First-principles data

Formula	Symmetry	System	Theory	Total aluminum spin population [electrons]	Total nitrogen spin population [electrons]	Total palladium spin population [electrons]
wurtzite AlN	P6₃mc	Pd substituting for Al, net charge -2, electron spin 1/2, roughly Cs local symmetry	DD-PBE0 on HSE06 geometries	0.03	0.26	0.71